Calculated properties

monoclinic calcium tantalum oxide Ca₂Ta₂O₇ in C2/m by DFT-r2SCAN (remark: without LO-TO splitting) => highest phonon wavenumber at q = 0 (without LO–TO splitting) 905 cm⁻¹
tetragonal Cr₂Ru intermetallic in I4/mmm, gap: HSE06 by Meep, on PBEsol => two-pitch best-focus delta of the mask 14.8 nm, dense-line contrast of the mask 91.2 %
monoclinic KAu(SO₄)₂ in C2/c by DFT-HSE06 => calculated bandgap 3.16 eV
Zr4Ni3Rh in Pmm2 by DFT-r2SCAN => D_calc 7.87 g cm⁻³, energy above the convex hull of competing phases 11 meV/atom, crystal binding energy relative to isolated atoms 5.82 eV per atom, DOS(EF) 0.68 per eV per atom
cubic yttrium gold antimonide Y₃Au₃Sb₄ in I4̄3d by r2SCAN+rVV10 => net magnetization 0.00 μB/atom
monoclinic Y₂O₂(O₂) in C2/m by DFT-r2SCAN => largest principal value of the r2SCAN BTE lattice thermal conductivity tensor at 600 K 8.55 W/m·K
orthorhombic Sr₂Ga₃Sn intermetallic in Fmmm, (0 1 2) slab by DFT-r2SCAN => specific surface energy 0.75 J m⁻²
cubic magnesium molybdenum oxide MgMo₂O₄ in Fd3̄m by r2SCAN+U => minimum optical vibrational frequency 151 cm⁻¹
tetragonal calcium cobalt oxide CaCo₂O₄ in I4₁/a by r2SCAN+U+rVV10 => energy gain of the most stable altermagnetic configuration over the lowest non-altermagnetic one 7.8 meV per magnetic atom, average altermagnetic spin splitting 0.068 eV, maximum altermagnetic spin splitting 0.26 eV
NaSn2As2 in R-3m by optB86b-vdW => net magnetization 0.00 μB/atom
triclinic SrCa₃Ni intermetallic in P1̄ by DFT-r2SCAN (remark: the magnetic order is undecided) => largest atomic magnetic moment 0.06 μB, magnetisation μ0M 0.01 T, absolute spin polarisation at the Fermi level 5 %, min(E_non-FM) − EFM 2 meV per magnetic atom
γ-Mg₂SiO₄ by Boltzmann equation in r2SCAN => fraction of the phonon thermal conductivity carried by interband tunneling at 300 K (r2SCAN BTE) 1.95 %, ratio of κL in the most conductive direction to that in the least conductive at 300 K (Boltzmann transport, r²SCAN) 1.00, smallest eigenvalue of the κL tensor at 300 K (r2SCAN-BTE) 33.37 W/m·K, mean relative phonon linewidth at 300 K (r2SCAN) 0.8 %, r2SCAN direction-averaged lattice thermal conductivity κL at 300 K 33.37 W/m·K [experiment: Mg2SiO4 (forsterite, Pnma): thermal conductivity = 5.1 W/(m K) (average value)]
orthorhombic YAlGeO₅ in Pbam by DFT-r2SCAN => net magnetization 0.00 μB/atom
monoclinic ruthenium oxide Ru₂O₅ in C2/c by DFT-r2SCAN => E_f -1.03 eV per atom
triclinic Cu₂InAlTeS₃ in P1 by strained cells' stresses (r2SCAN) => longitudinal (P-wave) modulus fed into AMSET 108 GPa
monoclinic scandium iridium oxide ScIrO₄ in P2/c by DFT-r2SCAN => D_calc 7.35 g cm⁻³, energy above the convex hull of competing phases 74 meV/atom, crystal binding energy relative to isolated atoms 5.76 eV per atom, DOS(EF) 0.21 per eV per atom
monoclinic chromium vanadium telluride CrV₂Te₄ in Cm by DFT-r2SCAN => modulus of elasticity in shear 35 GPa, Young modulus 86 GPa
orthorhombic MgB₂C₂ in Pnnm by HSE06, without spin-orbit coupling => calculated photodiode Eg 2.20 eV
orthorhombic YPS in Pnma, (0 0 1) slab by r2SCAN+rVV10 => specific surface energy 0.69 J m⁻²
monoclinic Zn₂Sn₂As₃P in C2 by r2SCAN+rVV10 => average volume per atom 24.3 Å3/atom
cubic zirconium palladium oxide Zr₄Pd₂O in Fd3̄m, (1 1 0) slab by DFT-PBEsol => specific surface energy 1.94 J m⁻²
orthorhombic hafnium chromium silicide HfCrSi in Pnma by DFT-r2SCAN => incompressibility 134 GPa
orthorhombic KHg(OCN)₃ in Pnma, (1 1 1) slab by DFT-r2SCAN => specific surface energy 0.15 J m⁻²
BiPtS in P213 by Boltzmann equation in r2SCAN (remark: without scattering by electrons; metallic, and in good metals electrons carry most of the heat; the lattice part leaves out scattering by electrons, so may be too high) => ratio of κL in the most conductive direction to that in the least conductive at 300 K (Boltzmann transport, r²SCAN) 1.00, smallest eigenvalue of the κL tensor at 300 K (r2SCAN-BTE) 2.16 W/m·K, r2SCAN BTE lattice thermal conductivity at 300 K, averaged over x, y and z 2.16 W/m·K
orthorhombic indium gallium nitride InGaN₂ in Pmc2₁ by DFT-r2SCAN => D_calc 6.61 g cm⁻³, energy above the convex hull of competing phases 33 meV/atom, crystal binding energy relative to isolated atoms 4.05 eV per atom
monoclinic Ta₆Nb₅ intermetallic in C2/m, (0 1 0) slab by r2SCAN+rVV10 => specific surface energy 2.70 J m⁻²
La2MoN3 in Immm by DFT-r2SCAN => net magnetization 0.00 μB/atom
rhombohedral zinc indium telluride Zn₃In₂Te₆ in R3 by derived from AMSET without the carriers' screening of phonons (r2SCAN's bands fitted to HSE06's, with spin-orbit coupling), and from the phonons' Boltzmann equation (r2SCAN+rVV10) => p-type zT_max at 900 K with κ_lat extrapolated from 300 K 0.823
rhombohedral CaSb₂Te₄ in R3̄m by HSE06+D3 => net magnetization 0.00 μB/atom
orthorhombic lead titanium oxide PbTi₂O₆ in Pbcn, temperature: 300 by Boltzmann equation in the hybrid HSE06 => HSE06-BTE ⟨κl⟩ at 300 K 3.93 W/m·K, HSE06 lattice thermal conductivity along the least conductive direction at 300 K 3.04 W/m·K, κL,max/κL,min (HSE06, 300 K) 1.5, mean relative phonon linewidth at 300 K (HSE06) 2.9 %, relative weight of the Wigner coherence term in κ_lat at 300 K (BTE with the HSE06 hybrid functional) 19.71 %
hexagonal ZrTaNi₆ intermetallic in P6̄m2 by DFT-r2SCAN => modulus of elasticity in shear 90 GPa, Young modulus 237 GPa
FeSi2 in Cmce by DFT-r2SCAN => largest principal value of the r2SCAN BTE lattice thermal conductivity tensor at 300 K 27.23 W/m·K, relative increase in r²SCAN κ_lat at T = 300 K on removing phonon-isotope scattering 3.4 %